DFT results

Rb4ZnO3 in P6_3/mmc, #194 was studied in r2SCAN, where its formation energy per atom equals -1.2 eV per atom. NaNbBr2Cl6 in P-1, #2 was studied in r2SCAN+rVV10, where its formation energy per atom equals -1.3 eV per atom. Within optB86b-vdW, CsBr2F in P4/mmm, #123 is found to have a formation energy per atom of -1.4 eV per atom. Within r2SCAN+rVV10, SrSn3F8 in P4mm, #99 is found to have a formation energy per atom of -2.9 eV per atom.